As5 Ca8 I1 (I-4, #82) | r2SCAN+rVV10 | electron DOS effective mass: 6.1 m0 | effective density of states in the conduction band at 300 K: 3.8e+20 per cm³ | E_CB2 − E_CB1: 0.01 eV | valence-band hole effective mass: 0.67 m0 | hole density-of-states effective mass: 1.0 m0 | effective density of states in the valence band at 300 K: 2.6e+19 per cm³
K2 O3 Ti1 (Cmcm, #63) | r2SCAN | electron DOS effective mass: 2.5 m0 | effective density of states in the conduction band at 300 K: 9.7e+19 per cm³ | E_CB2 − E_CB1: 0.67 eV | valence-band hole effective mass: 2.3 m0 | hole density-of-states effective mass: 4.6 m0 | effective density of states in the valence band at 300 K: 2.5e+20 per cm³
CsRb3Os2O8 (P-3m1) | r2SCAN | electron DOS effective mass: 12 m0 | effective density of states in the conduction band at 300 K: 1e+21 per cm³ | energy separation to the next conduction band of the same spin: 0.00 eV | valence-band hole effective mass: 21 m0 | hole density-of-states effective mass: 18 m0 | effective density of states in the valence band at 300 K: 1.9e+21 per cm³
Cr1 Cs1 K1 O4 (P21/m, #11) | r2SCAN | electron DOS effective mass: 17 m0 | effective density of states in the conduction band at 300 K: 1.7e+21 per cm³ | E_CB2 − E_CB1: 0.00 eV | valence-band hole effective mass: 7.0 m0 | hole density-of-states effective mass: 10 m0 | effective density of states in the valence band at 300 K: 8.1e+20 per cm³
wurtzite CdSe (P63mc, #186) | r2SCAN+rVV10 | electron DOS effective mass: 0.10 m0 | effective density of states in the conduction band at 300 K: 8e+17 per cm³ | E_CB2 − E_CB1: 1.45 eV | valence-band hole effective mass: 1.1 m0 | hole density-of-states effective mass: 1.7 m0 | effective density of states in the valence band at 300 K: 5.5e+19 per cm³; vs lab value: hole mass 0.6 m_e
Cl5 Li1 Na1 Pu1 (C2/c, #15) | r2SCAN+rVV10 | electron DOS effective mass: 9.9 m0 | effective density of states in the conduction band at 300 K: 7.8e+20 per cm³ | energy separation to the next conduction band of the same spin: 0.00 eV | spin splitting between the conduction band edges: 1.60 eV | hole density-of-states effective mass: 28 m0 | effective density of states in the valence band at 300 K: 3.7e+21 per cm³
Cr1 Na1 O4 Sr1 (P21/m, #11) | r2SCAN+U | electron DOS effective mass: 13 m0 | effective density of states in the conduction band at 300 K: 1.1e+21 per cm³ | energy separation to the next conduction band of the same spin: 0.00 eV | spin splitting between the conduction band edges: 0.83 eV | valence-band hole effective mass: 8.4 m0 | hole density-of-states effective mass: 7.8 m0
Br4 H2 Tm1 Y1 (P-6m2, #187) | r2SCAN+rVV10 | electron DOS effective mass: 5.3 m0 | effective density of states in the conduction band at 300 K: 3.1e+20 per cm³ | E_CB2 − E_CB1: 0.08 eV | valence-band hole effective mass: 1.4 m0 | hole density-of-states effective mass: 1.8 m0 | effective density of states in the valence band at 300 K: 6.3e+19 per cm³
Cs2 Hf1 Mo3 O12 (C2/c, #15) | r2SCAN | electron DOS effective mass: 4.4 m0 | effective density of states in the conduction band at 300 K: 2.3e+20 per cm³ | E_CB2 − E_CB1: 0.01 eV | valence-band hole effective mass: 11 m0 | hole density-of-states effective mass: 13 m0 | effective density of states in the valence band at 300 K: 1.2e+21 per cm³
C6H13Cl2NO5 (P21, #4) | r2SCAN+rVV10 | electron DOS effective mass: 7.5 m0 | effective density of states in the conduction band at 300 K: 5.1e+20 per cm³ | E_CB2 − E_CB1: 0.06 eV | hole density-of-states effective mass: 28 m0 | effective density of states in the valence band at 300 K: 3.8e+21 per cm³ | energy spacing of the two uppermost valence bands: 0.00 eV
Mg1 Mn6 O12 (Cc, #9) | r2SCAN+U | electron DOS effective mass: 10 m0 | effective density of states in the conduction band at 300 K: 7.9e+20 per cm³ | energy separation to the next conduction band of the same spin: 0.01 eV | valence-band hole effective mass: 10 m0 | hole density-of-states effective mass: 11 m0 | effective density of states in the valence band at 300 K: 9.4e+20 per cm³
C3 Na1 O3 (Fddd, #70) | r2SCAN | electron DOS effective mass: 3.3 m0 | effective density of states in the conduction band at 300 K: 1.5e+20 per cm³ | E_CB2 − E_CB1: 0.00 eV | valence-band hole effective mass: 2.1 m0 | hole density-of-states effective mass: 2.9 m0 | effective density of states in the valence band at 300 K: 1.2e+20 per cm³